PBEsol ΔSCF on r²SCAN+rVV10 geometries gives a surface Zr atom (bonded to 6 O, and to O of the adsorbate; 1.5 Å below the adsorbate-free surface's top heavy atom; one of 2 alike) beside intact adsorbed Hf(OMe)4 on hydroxylated monoclinic ZrO2(-111), with 4.5 bridging OH per nm² (coverage 0.75 per nm²) (remark: its lab check passed, but had no case like this; a bond of the surface opens; less sure for a transition metal in a compound) a ΔBE(Zr 3d5/2) vs. the substrate peak of 0.00 eV.